DFT results

compound  case  functional  remark  O 1s core-electron binding energy (CEBE) from the adsorbate-free substrate's vacuum level on a scale anchored to one measured line [eV]  O 1s binding energy shift relative to the substrate peak [eV]
a-SiO2 with OH coverage of 4.1 nm⁻²  O atom (in C7H9O2Si; bonded to H and Si; accepting an H bond from O) of the adsorbed product of the step O-SiPh(OMe)2* + H2O → O-SiPh(OH)(OMe)* + MeOH (earlier: SiPh(OMe)3 binds at O-H and loses OMe as MeOH), surface coverage 0.69 nm⁻²  HSE06 ΔSCF on r2SCAN+rVV10 geometries  its lab check passed, but had no case like this; one small patch, and a learned potential made the glass; the surface is metastable, as it has a lower form; the product may have lower forms  539.07  0.90